solid W(C5Me5)(C4H6)(NO) (C4H6 has SMILES C=CC=C), molecular crystal, SG P21/c, 4 f.u./primitive cell, hypothetical packing modeled on the Mo analog / rev-vdW-DF2 / ⟨W–N⟩: 1.800 angstrom / ⟨W–C⟩: 2.312 angstrom / shortest intermolecular oxygen–hydrogen contact distance: 2.40 angstrom / shortest intermolecular carbon–hydrogen contact distance: 2.69 angstrom / shortest intermolecular nitrogen–hydrogen contact distance: 2.63 angstrom
solid W(dmamp)2(NtBu)2, molecular crystal in the P-1 structure, primitive cell of 2 formula units / rev-vdW-DF2 / ⟨W–N⟩: 1.993 angstrom / ⟨W–O⟩: 1.959 angstrom / shortest intermolecular H···H distance: 2.04 angstrom / shortest intermolecular C···C distance: 3.39 angstrom / shortest intermolecular carbon–hydrogen contact distance: 2.87 angstrom